Calculated properties

Formula  Method  Remark  Heat of reaction at 298 K (ΔH) [eV]
reaction NiCp(NO)(g) + 5 H2O(g) → Ni(s) + 5 CO(g) + 15/2 H2(g) + NO(g)  ωB97M(2) with measured sublimation enthalpies  the same calculation in ωB97M-V missed its lab check  6.67
reaction TiCpCl3(g) + 7/2 SiHCl3(g) + 6 H2(g) → TiSi2(s) + 3/2 SiCl2(g) + 5/2 C2H4(g) + 21/2 HCl(g)  ωB97M-V with measured sublimation enthalpies and rev-vdW-DF2's formation energy of the solid  this method missed its lab check  10.21